DFT results

SnF4(001) surface, reaction Sn(acnac)3* + F* → Sn vacancy + SnF(acnac)3(g) (acnac = 4-iminopent-2-en-2-olate) at a top Sn atom (originally bonded to 6 F), in-plane supercell area: 1.65 nm2 by HSE06-D3(BJ)//r²SCAN+rVV10 (remark: not checked against measurements; a state may be metastable) -> E_des(etch product) 4.82 eV
phosphorus-doped oxide (PSG) with 1 P per 8 Si (Si32P4O74 cell), reaction Si-O + CH3OH → Si-OCH3 + H-O of one molecule with one Si-O bond, at one 1.63 Å bond selected for a low transition-state energy, attacked Si coordinated by 4 O, leaving O by 1 P and 1 Si, Si–O–P angle 155° by transition-state theory on r²SCAN+rVV10 (remark: not checked against measurements; the glass is a bond-switching model; may be several orders of magnitude too high; rough, as the saddle's unstable mode wasn't resolved; no tunnelling or back reaction) -> base-10 logarithm of the unimolecular rate constant in s⁻¹ for reaction of the pre-reactive complex at 25 °C 1.1, log10(r/s⁻¹) for the per-bond rate r at 25 °C and an equilibrium gas pressure of 1 bar -1.1